DFT results

Calculations on bcc W(100) with an ordered adlayer of one O atom per primitive surface cell (primitive surface cell) with DFT-r2SCAN (remark: the bare face reconstructs in a wider cell; the layer's order was imposed) yield a mean W-O bond length between added atoms and the substrate of 1.93 Å.
Calculations on bcc tungsten (110) surface beneath a thin SiO2 film quenched from the melt (layer of 40 atoms per nm², mean of 2 samples, 114 Å² surface cell) with DFT-r2SCAN (remark: a learned potential made the layer) yield a mean W-O bond length between added atoms and the substrate of 2.13 Å and a mean W-Si bond length between added atoms and the substrate of 2.67 Å.